{"formula": "AgCuF6", "sg": "R-3", "case": "(11-20) surface, d_slab = 10.5 Å", "xc": "DFT (PBEsol)", "surface formation energy [J/m2]": 0.48}
{"formula": "Ag2MnF6", "sg": "C2/m", "case": "Pb_Ag defect, 1 out of 6", "xc": "DFT (PBEsol)", "theoretical widest band gap in the vicinity of the Fermi level [eV]": 1.227, "theoretical energy separation between the highest filled and lowest empty states [eV]": 0.000}